Computed values

Crystal  System  Theory  Remark  net Rh deposition per ALD cycle at 300 °C [atoms/nm²]
Rh(Me-amd)(CO)2/O2/CH3OH thermal ALD process for Rh on Rh(111)  doses: 10 Pa for 2 s then 100 Pa for 10 s then 100 Pa for 10 s, with 5 s purges, Me-amd: N,N'-dimethylacetamidinate  a mean-field microkinetic model on RPBE//rev-vdW-DF2 (worse than guessing on published processes)  this model missed its lab check; the model has no sink for the precursor's carbon, so any that stays limits growth; self-limited growth; growth that counts as self-limited may still rise with the dose  12